Computed values

| compound | symmetry | system | method | result |
|---|---|---|---|---|
| delta3-molybdenum mononitride | - | (10-10) slab | learned potential, on a structure that it relaxed and DFT didn't | adsorption energy of CO by a learned potential, on a structure that it relaxed and DFT didn't -1.19 eV |
| monoclinic CoZnK2O4 | Pc | - | r2SCAN | volume 15.6 Å³/atom |
| trigonal AuV3C2 | P-3m1 | no spin | r2SCAN | volume 11.3 Å³/atom |
| trigonal Sc5Pd7K5Te19 | P3m1 | - | r²SCAN+rVV10 | volume 27.6 Å³/atom |